DFT-PBEsol predicts that the (100) face of tetragonal yttrium scandium chromium oxide (YScCr2O8) in I-4m2, tetragonal (6.9 Å thick) has an electronic DOS in a window of about ±0.2 eV centered on the Fermi energy of 0.643 states/eV per atom, a spin polarization near EF of 99.52 % and a maximum local spin moment of 0.784 μB.

r2SCAN+D3(BJ) gives an isolated sheet of monoclinic BiTeSe4 in P2/m, monoclinic (1 monolayer) an electron work function of 5.84 eV.

sX-LDA predicts that rhombohedral lithium calcium magnesium bromide (Li2CaMgBr6) in R3, rhombohedral has a calculated band gap Eg of 5.02 eV.

DFT-HSE06 gives Cd2SnSiP4 in I-4 an E_f of -0.22 eV/atom.

DFT-HSE06 gives neutral Ta on the Mo site (Ta(Mo)) (site 1 of 4) in cubic Ta-Mo compound TaMo15 in Pm-3m, cubic (supercell of 32 atoms) an electronic DOS in a window of about ±0.4 eV centered on the Fermi energy of 0.413 states/eV per atom.

DFT-r2SCAN predicts that S-site Se (Se(S)) (site 4 of 4) in trigonal niobium indium sulfide (Nb6InS8) in P3, trigonal (6.25% Se substitution) has an electronic DOS in a window of about ±0.4 eV centered on the Fermi energy of 0.291 states/eV per atom.

optB86b-vdW predicts that the (11-20) face of hexagonal calcium zinc silicide (CaZnSi) in P63/mmc, hexagonal (10.4 Å thick) has an ionisation energy of 4.09 eV.

DFT-HSE06 gives the (001) monoclinic Mn-Au-Ag compound MnAu2Ag6 surface in C2/m, monoclinic (12.1 Å thick) a calculated band gap Eg of 0.00 eV.